RPBE on r2SCAN geometries gives vacancy-mediated migration of Ca in cubic AlOs (Pm$\bar{3}$m) (Al-site species + V_Al pair, chemical-potential range cut off by elemental precipitation or spontaneous vacancies, stability against other compounds not imposed) (remark: the same calculation in r2SCAN missed its lab check; an upper bound; diffusion in real samples may be far faster) a diffusion activation energy at the equilibrium vacancy concentration under Os-rich conditions of 5.41 eV and a diffusion activation energy at the equilibrium vacancy concentration under Al-rich conditions of 6.13 eV.

RPBE predicts that diffusion of the pair of substitutional S and a vacancy on Si sites along the coincidence interface of C54 TiSi2(001) with bcc Ta(110) (matched at 6:15 surface cells, rotated by 10.7°, Ta strained by 1.6% and 0.2%, with a the shortest axis and c the longest) (remark: the same calculation in r2SCAN missed its lab check; an idealized interface) has a migration energy along [110] of 2.55 eV, an in-plane migration barrier perpendicular to [110] of 2.55 eV, a minimum migration barrier over directions, relative to the bulk value of 1.67 eV and a migration barrier in the easiest direction minus the bulk's, plus the segregation energy of -0.28 eV.

r2SCAN+rVV10 gives the reaction BH3(g) + Cl* → BH2* + HCl(g) (exchange with a surface group; the two bonds swap partners) at a surface Si atom on Cl-terminated Si(111) (slab model with a 1.15 nm² lateral cell) a length of the newly formed B-Si bond in the product of 2.01 Å.

r2SCAN predicts that a Zn atom (bonded to 4 O; 3.49 Å from the defect) at an O vacancy holding one H (charge -1; as H on metal; the missing O was bonded to 2 Ga and 1 Zn; nearest metals Ga at 1.2 Å, Ga at 1.7 Å, Zn at 2.7 Å, Ga at 3.5 Å and Zn at 3.6 Å) in amorphous Ga-Zn oxide (Ga:Zn = 1:1) (remark: such values missed their lab check; a learned potential made the glass; metals trap two of the electrons) has a ⁶⁷Zn NQCC (C_Q) of 17.7 MHz and a quadrupolar asymmetry parameter η$_Q$ of 0.46.

PBEsol on HSE06 geometries gives Si on Hf's site next to W on Hf's site in monoclinic HfO2 (P21/c) (charge +1, spin 1/2, about C1 symmetry, nucleus: Hf with 7 O at 2.06 to 2.28 Å, 3.43 Å from the atom with the most spin) (remark: hardly checked against measurements for such a metal; the isotropic part lacks core polarization) an isotropic hyperfine coupling constant of ¹⁷⁷Hf of 30.4 MHz and a dipolar ¹⁷⁷Hf hyperfine coupling constant T (A∥ = a$_{iso}$ + 2T) of 0.68 MHz.

r2SCAN+rVV10 predicts that the band of the scissor of NH2 bonded to Si (4 modes per cell) at the reacting site before the step N-H* + Hf(NMe2)4 → N-Hf(NMe2)3* + HNMe2 on β-Si$_3$N$_4$(10$\bar{1}$0) surface terminated with 4.5 NH$_2$ and 4.5 NH per nm² (computational cell 1.3 nm² in area) (remark: such values missed their lab check in r2SCAN+rVV10) has a harmonic wavenumber of the lowest mode in the band of 1583 cm^-1 and a ν̃_harm of the band's highest-wavenumber component of 1602 cm^-1.

harmonic transition-state theory on RPBE//rev-vdW-DF2 gives the reaction SiH2I2* → SiHI2* + H* on Si-terminated MnP-type RhSi(011) (axes b < a < c) precovered with 4.4 PF3 per nm² (slab area 1.58 × 10⁻¹⁴ cm² per cell) a log₁₀(k_−1/s⁻¹), reverse step, per site with θ = 1 for each reacting adsorbate, T = 300 °C of 4.9 and a log10 of the reactive sticking probability at 300 °C, assuming no blocking by the layer of -26.1.

rev-vdW-DF2 predicts that the band of the skeletal bend at C bonded to O, two Ru and W (mixed with the W-C stretch of C bonded to O and W; the 2nd highest in wavenumber of 3 such; one mode per cell) at the reacting site after the step W(CO)6 → W(CO)5* + CO* on bare Ru(0001) (1.0 nm² cell) (remark: not checked against measurements; the product may have lower forms) has an infrared intensity per cell for polarization perpendicular to the surface of 0.4 km/mol.

HSE06 gives Sc on Be's site in wurtzite BeO (P63mc) (remark: less sure for a partly filled d or f shell; a charge may not be stable; the host's gap may be too narrow; this method missed its lab check) a (1-/0) acceptor level above the valence band of 8.54 eV, a (1-/0) acceptor level below the conduction band of 1.02 eV, a (2-/1-) double acceptor level above the valence band of 8.60 eV, a (2-/1-) double acceptor level below the conduction band of 0.97 eV, a (3-/2-) triple acceptor level above the valence band of 8.82 eV and a (3-/2-) triple acceptor level below the conduction band of 0.74 eV.

HSE06 ΔSCF on r2SCAN+rVV10 geometries gives a C atom (in C12H14O3Y; bonded to 3 C and Y; C-C 1.41 to 1.49 Å, C-Y 2.71 Å) of the adsorbed product of the step O-Y(MeCp)2* + O3 → O-Y(MeCp)(MeCpO3)* (earlier: Y(MeCp)3 binds at O-H and loses MeCp as MeCpH) on α-cristobalite SiO$_2$(101) slab with single (Q3) silanols at a coverage of 4.9 nm⁻² (surface coverage 0.61 nm⁻²) (remark: its lab check passed, but had no case like this; the product may have lower forms) a binding energy E$_b$ of the carbon 1s level with respect to the vacuum level of the surface without adsorbates (calibrated to one measured line) of 290.60 eV.

RPBE on r2SCAN+rVV10 geometries predicts that a shorted capacitor of polar (Pca21) HfO2 (001) between N-ended TaN(111) electrodes (8 cation planes thick, rock-salt TaN strained to fit the film, abrupt single-domain model, polarization counted from cubic fluorite) (remark: the same calculation in r2SCAN+rVV10 missed its lab check; an electrode reconstructed; includes any change in the interface's bonding) has a switching-induced shift of the electron injection barrier (P away from minus toward the electrode) of -1.97 eV.

dielectric-dependent range-separated hybrid r2SCAN predicts that Mo_W in free-standing monolayer 2H-WS$_2$ under 2% biaxial tensile strain has a most stable charge state for E$_F$ at midgap of 0.00 e and an only stable charge state of 0.00 e.

r2SCAN with HSE06 band edges gives Pt at the Ta position (PtTa) in ferroelectric lithium tantalate (dopant-favourable growth limit, (Δμ_Pt, Δμ_Ta) = (-0.04, -8.51) eV with respect to the elements) (remark: not checked against measurements) a formation energy at the VBM for charge state -3 of 12.48 eV and a defect formation energy E^f for a mid-gap Fermi level of 1.04 eV.

r2SCAN predicts that an In atom (bonded to 6 O at 2.05 to 2.50 Å) in amorphous In-Zn mixed oxide with a molar In-to-Zn ratio of 2:1 (sample 5, generated by quenching, no defect introduced) (remark: such values missed their lab check, which had only other elements; a learned potential made the glass) has a ¹¹⁵In C_Q of 223 MHz and a quadrupolar asymmetry parameter η$_Q$ of 0.86.

HSE06 + transition-state theory with r2SCAN prefactors gives single hydrogen atom at an oxygen vacancy site in amorphous In-Ga-Zn oxide, cation ratio In:Ga:Zn = 3:1:2 (site mean) (remark: a learned potential made the glass; not checked against measurements; in r2SCAN it would probably ionise first at some sites) a common logarithm of the jump frequency in s⁻¹, lowest-barrier step from H on a metal to a hydroxyl group, charge +1, 250 °C of 1.7.

r2SCAN predicts that a C-on-Si antisite neighboring P at the Si position (CSi–PSi) in zinc-blende silicon carbide (3C, q = +1, Cs symmetry) has an average C–C bond length over 4 bonds to the defect C of 1.686 Å, an interatomic distance d_P–C from the defect P, averaged over 4 adjacent C atoms of 1.838 Å and a net integrated spin magnetization of 0 Bohr magnetons.